First-principles data

When the (101) surface of Ag$_{4}$Au$_{5}$Ge [P4/mmm] (slab thickness = 11.4 Å) is calculated with MS1, the density of states within about 0.2 eV of the Fermi energy is 0.322 states/eV per atom.

We ran HSE06 on Ag$_{2}$Al [P4/nmm] (remark: doubtful) and found that its density of states within about 0.2 eV of the Fermi energy is 0.345 states/eV per atom.

We ran HSE06 on the (001) surface of F$_{3}$Nb$_{2}$O$_{2}$ [C2/c] (slab thickness = 8.1 Å) and found that its density of states within about 0.2 eV of the Fermi energy is 0.349 states/eV per atom.

When AgMg$_{2}$Ni [Fm$\bar{3}$m] is calculated with HLE17, the density of states within about 0.2 eV of the Fermi energy is 0.389 states/eV per atom and the mean Fermi velocity ⟨v$_{F}$⟩ is 9.173 10⁵ m/s.

We ran HSE06 on the (100) surface of CuNb$_{3}$Ru$_{4}$ [I4/mmm] (slab thickness = 4.4 Å) (remark: doubtful) and found that its density of states within about 0.2 eV of the Fermi energy is 0.383 states/eV per atom.

When the (10$\bar{1}$0) surface of Mg$_{3}$Pd$_{2}$RuSn$_{3}$ [P$\bar{6}$2m] (slab thickness = 19.7 Å) is calculated with r2SCAN (remark: doubtful), the density of states within about 0.2 eV of the Fermi energy is 0.454 states/eV per atom.

When the (100) surface of BaGaPd$_{2}$Sb [P4/nmm] (slab thickness = 4.6 Å) is calculated with LDA, the density of states within about 0.2 eV of the Fermi energy is 0.538 states/eV per atom.

When the (100) surface of CoRhScSi$_{2}$ [I$\bar{4}$m2] (slab thickness = 3.8 Å) is calculated with PBEsol, the density of states within about 0.2 eV of the Fermi energy is 0.875 states/eV per atom.

When the (010) surface of In$_{3}$La$_{3}$Rh$_{2}$ [C2/m] (slab thickness = 11.9 Å) is calculated with PBEsol, the density of states within about 0.2 eV of the Fermi energy is 0.760 states/eV per atom.

When the (100) surface of RhSiTi [Pnma] (slab thickness = 12.4 Å) is calculated with rev-vdW-DF2, the density of states within about 0.2 eV of the Fermi energy is 0.745 states/eV per atom.

When the (110) surface of Al$_{2}$InTi$_{3}$ [P4/mmm] (slab thickness = 6.1 Å) is calculated with r2SCAN, the density of states within about 0.2 eV of the Fermi energy is 1.207 states/eV per atom.

When the (110) surface of ordered Mg$_{0.8}$Zn$_{0.2}$Cu [P4/mmm] (slab thickness = 6.5 Å) is calculated with r2SCAN (remark: doubtful), the density of states within about 0.2 eV of the Fermi energy is 0.302 states/eV per atom.

When the (110) surface of AgAu$_{5}$Zn$_{4}$ [P4/mmm] (slab thickness = 6.4 Å) is calculated with LDA, the density of states within about 0.2 eV of the Fermi energy is 0.311 states/eV per atom.

We ran optB88-vdW on the (101) surface of Mg2Au3Bi [P4/mmm] (6.3 Å film) (remark: doubtful) and found that its density of states within about 0.2 eV of the Fermi energy is 0.393 states/eV per atom.

We ran PBEsol+SOC on Co$_{3}$Rh [P6$_{3}$/mmc] and found that its density of states within about 0.2 eV of the Fermi energy is 1.160 states/eV per atom, its largest on-site spin moment is 1.671 μB and its maximum absolute site-resolved orbital moment m$_{orb}$ is 0.078 μB.

We ran r2SCAN on La$_{3}$Mg$_{3}$PdPt$_{2}$ [P$\bar{6}$2m] and found that its density of states within about 0.2 eV of the Fermi energy is 0.720 states/eV per atom.